r2SCAN + dilute-defect thermodynamics run on Ta2Si (tantalum silicide) in I4/mcm, #140, 0.2 at.% Si-rich (remark: this method missed its lab check on diffusion in compounds) finished: Q_eff(V_Ta, ⟂ c, 300 °C) = E_f + Em = 4.90 eV, effective activation energy for divacancy-mediated diffusion in the basal plane at 300 °C (formation + migration) = 7.72 eV, Ea,eff(Ta_i, basal, 300 °C), formation + migration = 9.90 eV
PBEsol + dilute-defect thermodynamics run on TaSi2 (tantalum silicide) in P6222, #180, 0.2 at.% Ta-rich (remark: the same calculation in r2SCAN missed its lab check on diffusion in compounds; a lower path may exist) finished: effective activation energy of Ta vacancy diffusion along the c axis at 300 °C (formation + migration) = 9.28 eV, effective activation energy for diffusion along c via the Si antisite-vacancy pair at 300 °C (formation + migration) = 14.51 eV, Q_eff for c-axis diffusion via divacancies at 300 °C, E_f + Em = 7.93 eV, Q_eff (Ta interstitial, ∥ c, 300 °C), formation plus migration = 5.66 eV